* FePtNi2 [Pmmm], (110) surface, 8.5 Å film: PET-OMat-S (machine-learned potential) surface energy 1.79 J/m²